DFT results

1. stannite Cu₂CdSiTe₄: DFT-r2SCAN shear modulus 24 GPa, Young's modulus 62 GPa
2. tetragonal PrCo₂Ge₂ [#139]: DFT-r2SCAN shear modulus 70 GPa, Young's modulus 174 GPa
3. LiNbO3-type LiUO₃: DFT-r2SCAN shear modulus 59 GPa, Young's modulus 147 GPa
4. monoclinic Ti₄NbSbO₁₃ [#10]: r2SCAN+U shear modulus 69 GPa, Young's modulus 184 GPa
5. rhombohedral AlV₂O₄: DFT-r2SCAN shear modulus 94 GPa, Young's modulus 245 GPa
6. orthorhombic V₃ReFeSb [#38]: DFT-r2SCAN shear modulus 67 GPa, Young's modulus 172 GPa
7. orthorhombic Ba₃Tb₂O₄(O₂)₂ [#64]: DFT-r2SCAN shear modulus 32 GPa, Young's modulus 85 GPa
8. K2Au3Te3 [P-62m]: DFT-r2SCAN shear modulus 10 GPa, Young's modulus 27 GPa